Calculated properties

crystal	space group	system	experimental value	theory	remark	result
LiLuC₂O₆	No. 148	+2.4% strain along the [0001] axis, no transverse cell relaxation	-	GGA-PBEsol	-	strain energy E_s 1.541 meV/atom; uniaxial normal stress (compression negative) 1.929 GPa
La₂InTe	No. 63	-	-	GGA-PBEsol	-	Debye characteristic temperature from elastic data 205.3 K
ordered Li₀.₅Rb₀.₅NaS	No. 99	-	-	SOGGA11	-	calculated band gap E_g 1.95 eV
wurtzite ZnS	P63mc	+0.75% shear strain between [0001] and [1-100]	unstrained ZnS (2H, P63mc): band gap = 3.91 eV (2 K, gap at Gamma)	DD-RSH-CAM	-	calculated band gap E_g 4.14 eV
ordered ScSi₀.₅Ge₀.₅S₃	No. 146	lattice fixed to that of Sc₂SiGeSe₆	-	r2SCAN+D3(BJ)	without LO-TO splitting	highest optical phonon frequency at Γ 489 1/cm
CdGa₂O₄	No. 74	-	CdGa2O4 (spinel, Fd-3m): density = 6.62 g/cm³ (X-ray density)	HSE	-	density 6.598 g/cm3; mean nearest-neighbor separation 1.944 angstrom; cell parameter a 5.957 angstrom; b-axis length 6.203 angstrom; c 8.605 angstrom; average nearest-neighbor distance around Cd (CN = 6) 2.230 angstrom
PbSnSSe	No. 160	at a pressure of 2 GPa	-	HSE	doubtful: the gap is so narrow that the bands may be crossed or inverted	calculated band gap E_g 0.13 eV
K₃GeSe₃	No. 12	-	-	evGW@r2SCAN	-	calculated band gap E_g 4.13 eV
LaNi₃Cu₂	No. 191	(0001) in-plane biaxial strain of -1.2%	-	MS-B86bl	-	mean density of states in a window of roughly ±0.2 eV centred on E_F 0.593 states/eV per atom
Ba2SrMn2O8	R-3m	-	-	GGA-PBEsol	-	effective mass of electrons 1.49 m_0
Au₂CuAl	No. 65	-	-	GGA-PBEsol	doubtful: it relaxed to a cell whose proportions differ from the given one's by over 8%	intraband plasma frequency ω_p (E ∥ c) 7.834 eV; direction-averaged ρλ 8.931 10⁻¹⁶ Ω m²; basal-plane resistivity scaling figure of merit (ρ_0λ) 8.768 10⁻¹⁶ Ω m²; ρλ along the c-axis 9.275 10⁻¹⁶ Ω m²; Poisson's ratio ν_H in the Hill approximation 0.407; polycrystalline longitudinal sound velocity 3.852 km/s
AgSnP	No. 160	-	-	GGA-PBEsol	-	E_form 0.11 eV/atom
TaIrSi	No. 216	-	-	BEEF-vdW	-	effective mass of electrons 0.27 m_0
NiPt₅Cu₄Ga₂	No. 12	-	-	HSEsol	-	mean density of states in a window of roughly ±0.4 eV centred on E_F 0.268 states/eV per atom; formation energy referenced to the Cmmm phases of Ni₃Cu₂Ga and Pt₃Cu₂Ga -5.395 meV/atom
ordered CdSn₀.₅Si₀.₅As₂	No. 121	-	-	HSE12s	-	volume 26.0 Å³ per atom
BiAlS₃	No. 11	-	-	r²SCAN	-	volume 23.7 Å³ per atom
TiS₂	No. 136	at a pressure of 2 GPa	-	LDA	-	mean density of states in a window of roughly ±0.2 eV centred on E_F 0.160 states/eV per atom
Cr₆PdPtN₂	No. 225	sheared by +2.25% between the [001] and [110] axes	-	GGA-PBEsol	doubtful	lowest zone-center optical phonon frequency (negative if imaginary) 74.28 1/cm
TaNbCo6	Fm-3m	+2% biaxial strain in the (110) plane	-	vdW-DF-cx	-	mean density of states in a window of roughly ±0.2 eV centred on E_F 1.036 states/eV per atom; strain energy E_s 14.47 meV/atom; mean in-plane normal stress in the tension-positive convention 9.992 GPa
MgHg₃Zn₂S₂Se₄	No. 1	-	-	HSE	-	calculated band gap E_g 1.19 eV
LuTaN2O	Pmc21	-	-	MACE-MPA-0 (machine-learned potential)	-	bulk modulus B_0 157 GPa
Pd₃AgCu₂	No. 164	sheared by +2.4% between the [112̄0] and [0001] axes	-	GGA-PBEsol	-	lowest zone-center optical phonon frequency (negative if imaginary) 47.98 1/cm
Cu₂HgSnSe₃Te	No. 8	(010) in-plane biaxial strain of -0.5%	-	r2SCAN+D3(BJ)-ATM	-	volume 25.5 Å³ per atom
Ga2Al4N3As3	Cm	-	-	GGA-PBEsol	-	distance from nitrogen to the closest atom in its first coordination shell 1.873 angstrom; maximum distance from N to its first-shell neighbors 2.152 angstrom
ordered K₀.₅Na₀.₅AgC₂N₂	No. 10	at a pressure of 8 GPa	-	HSE	-	lowest zone-center optical phonon frequency (negative if imaginary) 26.17 1/cm
CuSc₃As₂Te₂	No. 115	-	-	GGA-PBEsol	-	volume 28.4 Å³ per atom
CrAl₂	No. 191	-	-	HSE	-	mean density of states in a window of roughly ±0.2 eV centred on E_F 0.389 states/eV per atom; average band velocity magnitude at E_F 3.088 10⁵ m/s
KN₃	No. 166	sheared by +6.75% between the [11̄00] and [112̄0] axes	-	r²SCAN	-	strain energy E_s 1.478 meV/atom; shear stress 0.347 GPa
VRuCoSi₃	No. 160	-	-	N12	-	calculated band gap E_g 0.00 eV
AgBSnO4	I-4	-	-	MS-PBEl	doubtful	hole eff. mass (directional harmonic avg.) 2.778 m_0
CsAgO2	C2/c	-	-	r2SCAN+D4	-	hole eff. mass (directional harmonic avg.) 2.740 m_0
tetragonal SiS2	I-42d	-0.8% biaxial strain in the (110) plane	-	M06	-	calculated direct band gap 5.082 eV